Computed values

| crystal | space group | method | calculated band gap E_g [eV] |
|---|---|---|---|
| NiCa6Sb2 | P-62m, No. 189 | DFT (r2SCAN) | 0.0 |